When SrCaF$_{4}$ in R$\bar{3}$m (+1.5% equibiaxial strain in (0001)) is calculated with PBEsol, the ε$_{zz}$ (z normal to the (0001) plane) is -1.392 %.
When Fe$_{6}$SnAs in P$\bar{6}$m2 (-2% equibiaxial strain in (0001)) is calculated with PBE, the ε$_{zz}$ (z normal to the (0001) plane) is 1.554 %.
We ran r2SCAN on LuPdIn in P$\bar{6}$2m (+2% equibiaxial strain in (0001)) and found that its ε$_{zz}$ (z normal to the (0001) plane) is -2.537 %.
When SnSiGe$_{2}$ in P3m1 (+0.75% equibiaxial strain in (0001)) is calculated with PBEsol, the ε$_{zz}$ (z normal to the (0001) plane) is -0.241 %.
We ran PBEsol on HgCd$_{3}$S$_{2}$Se$_{2}$ in P3m1 (+2% equibiaxial strain in (0001)) and found that its ε$_{zz}$ (z normal to the (0001) plane) is -1.834 %.
When Sn$_{2}$HfS$_{6}$ in P$\bar{3}$m1 (-1% equibiaxial strain in (0001)) is calculated with r²SCAN+D3(BJ), the ε$_{zz}$ (z normal to the (0001) plane) is 0.583 %.
When α-Ta2C in P-3m1 (-1% biaxial strain in the (0001) plane) is calculated with PBEsol, the ε$_{zz}$ (z normal to the (0001) plane) is 0.577 %.
We ran PBE on TiTaC2 in R3m (-1% biaxial strain in the (0001) plane) and found that its ε$_{zz}$ (z normal to the (0001) plane) is 0.938 %.
We ran PBEsol on NaLiNb$_{2}$O$_{6}$ in R3 (-2% equibiaxial strain in (0001)) and found that its ε$_{zz}$ (z normal to the (0001) plane) is 1.332 %.
We ran PBE on Fe$_{2}$Co$_{7}$Ni in P3m1 (+4.5% equibiaxial strain in (0001)) and found that its ε$_{zz}$ (z normal to the (0001) plane) is -3.003 %.
When ScInN$_{2}$ in R$\bar{3}$m (-1% equibiaxial strain in (0001)) is calculated with PBEsol, the ε$_{zz}$ (z normal to the (0001) plane) is 0.535 %.
We ran PBE+D3(BJ) on TiMo2ReS8 in P3m1 (+3% biaxial strain in the (0001) plane) and found that its ε$_{zz}$ (z normal to the (0001) plane) is -0.855 %.
When In$_{4}$Te$_{2}$SeS in P3m1 (-0.5% equibiaxial strain in (0001)) is calculated with PBE+D3(BJ), the ε$_{zz}$ (z normal to the (0001) plane) is 0.436 %.
We ran r2SCAN on Al2PAs in P3m1 (+0.75% biaxial strain in the (0001) plane) and found that its ε$_{zz}$ (z normal to the (0001) plane) is -0.366 %.
When Pb$_{4}$SSe$_{2}$Te in R3m (-0.5% equibiaxial strain in (0001)) is calculated with PBE, the ε$_{zz}$ (z normal to the (0001) plane) is 0.505 %.
We ran PBE on MgZn$_{5}$O$_{6}$ in P31m (-0.75% equibiaxial strain in (0001)) and found that its ε$_{zz}$ (z normal to the (0001) plane) is 0.709 %.
When Al$_{4}$Se$_{3}$S in P3m1 (+3% equibiaxial strain in (0001)) is calculated with PBE+D3(BJ), the ε$_{zz}$ (z normal to the (0001) plane) is -1.705 %.
We ran PBE on CdZnSSe in P3m1 (-1% equibiaxial strain in (0001)) and found that its ε$_{zz}$ (z normal to the (0001) plane) is 0.698 %.
When W$_{4}$S$_{3}$Se$_{5}$ in P3m1 (-2% equibiaxial strain in (0001)) is calculated with r²SCAN+D3(BJ), the ε$_{zz}$ (z normal to the (0001) plane) is 0.821 %.
When ZrReS$_{3}$Te in P3m1 (+2.4% equibiaxial strain in (0001)) is calculated with PBE+D3(BJ), the ε$_{zz}$ (z normal to the (0001) plane) is -1.106 %.
When HgZnSTe in P3m1 (+0.75% equibiaxial strain in (0001)) is calculated with r2SCAN, the ε$_{zz}$ (z normal to the (0001) plane) is -0.512 %.
We ran LDA on Li$_{2}$AuAgSn$_{2}$ in P$\bar{6}$m2 (+2% equibiaxial strain in (0001)) and found that its ε$_{zz}$ (z normal to the (0001) plane) is -1.331 %.
We ran rev-vdW-DF2 on TaWSe4 in P-6m2 (+0.5% biaxial strain in the (0001) plane) and found that its ε$_{zz}$ (z normal to the (0001) plane) is -0.190 %.
When GeBi2I2 in R-3m (-1.2% biaxial strain in the (0001) plane) is calculated with PBE+D3(BJ), the ε$_{zz}$ (z normal to the (0001) plane) is 0.954 %.